Simulation summary

* SrCaAg₂Br₆ in R3: HSE calculated least direct gap 3.43 eV, calculated band gap with spin-orbit coupling 3.41 eV
* Rb3KAu2Sb2 in Pm: HSE calculated least direct gap 1.58 eV, calculated band gap with spin-orbit coupling 1.51 eV, calculated least direct gap with spin-orbit coupling 1.51 eV
* CsRb₃Hg₂Pb₂ in Pm: HSE calculated least direct gap 0.58 eV, calculated band gap with spin-orbit coupling 0.51 eV, calculated least direct gap with spin-orbit coupling 0.64 eV
* RbCdInF₆ in Imma: HSE calculated least direct gap 5.37 eV, calculated band gap with spin-orbit coupling 5.36 eV
* Sr₂ZnSbP in Cmc2₁: HSE calculated least direct gap 1.42 eV, calculated band gap with spin-orbit coupling 0.63 eV, calculated least direct gap with spin-orbit coupling 1.38 eV
* Ba₂Ta₂O₇ in Cmcm: HSE calculated least direct gap 4.42 eV, calculated band gap with spin-orbit coupling 4.35 eV, calculated least direct gap with spin-orbit coupling 4.35 eV
* Li₆OF₄ in Cmcm: HSE calculated least direct gap 6.29 eV, calculated band gap with spin-orbit coupling 6.27 eV
* Bi₂S₂ICl in Pmm2: HSE calculated least direct gap 2.05 eV, calculated band gap with spin-orbit coupling 0.96 eV, calculated least direct gap with spin-orbit coupling 1.38 eV
* BaNpO2(PO4)·H2O in P21/c: HSE calculated least direct gap 4.13 eV
* Na2Se·5H2O in Cmcm: HSE calculated least direct gap 4.34 eV, calculated band gap with spin-orbit coupling 4.27 eV
* NaAg₅F₆ in C2/m: r²SCAN calculated least direct gap 0.36 eV
* PdTeI₂ in P1̄: HSE calculated least direct gap 1.13 eV, calculated band gap with spin-orbit coupling 0.49 eV, calculated least direct gap with spin-orbit coupling 1.11 eV
* K₂ReF₇ in C2/c: r²SCAN calculated least direct gap 2.17 eV, calculated band gap with spin-orbit coupling 1.89 eV
* Ca₂CoTe₄O₁₀Cl₂ in P1̄: r²SCAN+U calculated least direct gap 3.49 eV, calculated band gap with spin-orbit coupling 3.38 eV
* CsUTe₂ in P6₃/mmc: r²SCAN+rVV10 calculated least direct gap 0.27 eV
* Rb3Bi2PuTe6 in C2/m: HSE calculated least direct gap 2.26 eV
* AgScHfS₄ in Imma: HSE calculated least direct gap 1.56 eV, calculated band gap with spin-orbit coupling 1.55 eV, calculated least direct gap with spin-orbit coupling 1.55 eV
* Mg₃In₂S₆ in P3m1: HSE calculated least direct gap 2.35 eV, calculated band gap with spin-orbit coupling 2.15 eV
* strontium nitride bromide in R3̄m: HSE calculated least direct gap 2.94 eV, calculated band gap with spin-orbit coupling 2.86 eV
* 9R-barium manganite in R3̄m: GW (G0W0@r²SCAN) calculated least direct gap 3.55 eV, calculated band gap with spin-orbit coupling 3.51 eV, quasiparticle weight at valence top 0.70, quasiparticle weight at conduction bottom 0.71
* Rb₂AgIrCl₆ in Fm3̄m: HSE calculated least direct gap 2.20 eV, calculated band gap with spin-orbit coupling 2.05 eV, calculated least direct gap with spin-orbit coupling 2.05 eV
* RbNa2Np2O7 in I4/mmm: r²SCAN calculated least direct gap 0.76 eV, calculated band gap with spin-orbit coupling 0.07 eV
* Li4TiIrO6 in C2: HSE calculated least direct gap 1.62 eV
* C₁₇H₁₃F₃N₂O₃S in P1̄: r²SCAN+rVV10 calculated least direct gap 2.63 eV